Q: What does r2SCAN give for LiLa2RuO6 (C2/m) (remark: not the ground state)?
A: The net spin moment is 0.30 μ_B/atom.

Task: estimate the HSE06 result for MoBr3 (C2/m).
Answer: net spin moment 0.00 μ_B/atom

Q: What does PBEsol+SOC give for CsOsF6 (R-3m)?
A: The net spin moment is 0.35 μ_B/atom.

Q: What does MS1 give for NiCu (I41/amd) (on the lattice of AuCu)?
A: The net spin moment is 0.43 μ_B/atom.

Q: What does r2SCAN give for PtRh4Au4 (I4/mmm)?
A: The net spin moment is 0.47 μ_B/atom.

Task: estimate the HSE06 result for K3La2TbS6 (C2/m).
Answer: net spin moment 0.50 μ_B/atom

Q: What does MS-B86bl give for MgTaCo2 (P4/mmm) (biaxially strained by +0.8% in the (001) plane)?
A: The net spin moment is 0.34 μ_B/atom.

Task: estimate the optB88-vdW result for LaNiO4 (P-1).
Answer: net spin moment 0.17 μ_B/atom